Simulation summary

Ta-doped 2H-WS2 monolayer (free-standing) with Ta replacing W and a neighbouring adsorbed H atom | HSE06 (remark: the same atoms are lower as another defect; such sites, shapes and spins missed their lab check) | net spin moment (charge -1) 1 μB | distance from the Ta atom to its nearest neighbour, S (charge -1) 2.43 Å | Bader charge of the Ta atom (charge -1) 1.82 e | distance from the H atom to its nearest neighbour, S (charge -1) 1.39 Å | height of the H atom above the sheet's outer atomic plane (charge -1) 1.12 Å | Bader charge of the H atom (charge -1) 0.01 e
acac-release step SiH2OC(CH3)(CHC(CH3)(O))* ⟶ acac* + SiH2* at the Ru(10-15) surface, acac: acetylacetonate | optB88-vdW//rev-vdW-DF2 (remark: the same calculation in rev-vdW-DF2 missed its lab check; only an estimate, as no saddle converged) | activation barrier from the adsorbed reactant 0.30 eV
layer of Mo adatoms on the Si-terminated (10-11) surface of hexagonal MoSi2, surface cell area 1.07 nm² | rev-vdW-DF2 (remark: the surface itself rearranges; lies above a mixture of thinner and denser layers in rev-vdW-DF2) | work function (3.7 per nm²) 4.37 eV | mean Bader charge per adsorbate (3.7 per nm²) 0.21 e | work function (5.6 per nm²) 4.35 eV | mean Bader charge per adsorbate (5.6 per nm²) 0.14 e
low-cristobalite SiO2(101) (single-silanol coverage: 4.9 nm⁻²), band of the Si-O stretch of OH bonded to Si (mixed with the motion of the slab's own bonds; one mode per cell) at the reacting site before the step O-HfCl3* + H2O → O-HfCl2(OH)* + HCl (earlier: HfCl4 binds at O-H and loses Cl as HCl), cell area 1.6 nm² | r2SCAN+rVV10 | mean length of the stretching bonds 1.634 Å | Cartesian force constant between the bond's two atoms (along the bond) 25.3 eV/Å² | share of the named motion in the band 56 %
3C-GaP, phosphorus-site arsenic, neutral charge state, defect density 1×10²⁰ cm⁻³ | PBEsol (partly with r2SCAN force constants) + T-matrix and Boltzmann transport (remark: the same calculation in r2SCAN missed its lab check) | lattice thermal conductivity at 200 K 90.5 W/(m K) | lattice thermal conductivity at 400 K 45.1 W/(m K) | lattice thermal conductivity at 600 K 29.5 W/(m K)
In-Ga-Zn oxide (amorphous, 1:1:2 metal atomic ratio), O atom (bonded to 3 In and 1 Zn; 3.55 Å from the defect) at interstitial H (charge -1; as a hydroxyl; nearest metals Zn at 2.3 Å, In at 2.5 Å, In at 2.8 Å, Zn at 2.8 Å and Ga at 3.1 Å) | HSE06 on r2SCAN geometries (remark: such values missed their lab check; a learned potential made the glass; it may ionize in a larger cell; metals trap two of the electrons, and in HSE06 such forms are almost never as stable as charge +1; includes a lasting rearrangement of the glass) | quadrupole coupling C_Q of ¹⁷O 3.02 MHz
Ta2N (space group P-31m), neutral tantalum-site vacancy, chemical potentials bounded by the elemental phases or spontaneous vacancy formation, competing compounds not considered | PBEsol on r2SCAN geometries (remark: not checked against measurements) | formation energy (Ta-rich) 2.77 eV | formation energy (N-rich) 1.18 eV
amorphous In-Ga-Zn oxide (In:Ga:Zn = 4:1:1), O atom (bonded to 4 In; 3.27 Å from the defect) at an O vacancy holding two H (charge +2; as one H on metal and a hydroxyl; the missing O was bonded to 3 In and 1 Zn; nearest metals Zn at 1.9 Å, In at 2.1 Å, In at 2.2 Å, In at 2.4 Å and In at 3.6 Å) | HSE06 on r2SCAN geometries (remark: such values missed their lab check; a learned potential made the glass) | quadrupole coupling C_Q of ¹⁷O -3.15 MHz